Calculated properties

Compound	Case	Method	Remark	¹¹⁵In nuclear quadrupole coupling constant (C_Q) [MHz]
InGaZnO4 (amorphous)	In atom (bonded to 6 O at 2.09 to 2.60 Å), quenched, defect-free, sample ID 2	HSE06 on r²SCAN geometries	such values missed their lab check, which had only other elements; a learned potential made the glass	133